Calculated properties

1. Sn2 cluster on H-terminated Si(111) (one H per top Si atom), minimum-energy configuration found, non-reacted with the surface: rev-vdW-DF2 (remark: the same calculation in r2SCAN+rVV10 missed its lab check; rests on an intact structure that is metastable against reacting with the surface; the program warned about an electronic state) average binding energy per atom of the supported cluster, free-atom reference (positive = bound) 1.67 eV
2. Cu ad-cluster of 2 atoms on a freestanding MoS2 sheet one layer thick, lacking one in 16 of its top S atoms, minimum-energy configuration found, non-reacted with the surface: HSE06+D3(BJ)//r²SCAN+rVV10 (remark: the same calculation in r2SCAN+rVV10 missed its lab check; a much lower form may have been missed) average binding energy per atom of the supported cluster, free-atom reference (positive = bound) 2.78 eV
3. a 3-atom Pt cluster on monolayer h-BN, lowest form found, unreacted with the surface: PBEsol (remark: the same calculation in r2SCAN+rVV10 missed its lab check; the program warned about an electronic state) average binding energy per atom of the supported cluster, free-atom reference (positive = bound) 3.49 eV
4. cluster of 6 Al atoms on the bare monoclinic HfO2(-111) surface, minimum-energy configuration found, non-reacted with the surface: HSE06+D3(BJ)//r²SCAN+rVV10 (remark: the same calculation in r2SCAN+rVV10 missed its lab check) average binding energy per atom of the supported cluster, free-atom reference (positive = bound) 3.03 eV, reaction energy for dissociation into adsorbed fragments of 4 and 2 atoms 1.67 eV
5. a 2-atom Zn cluster on bare α-Al2O3(0001), lowest form found, unreacted with the surface: HSE06+D3(BJ)//r²SCAN+rVV10 (remark: the same calculation in r2SCAN+rVV10 missed its lab check; a much lower form may have been missed) average binding energy per atom of the supported cluster, free-atom reference (positive = bound) 0.58 eV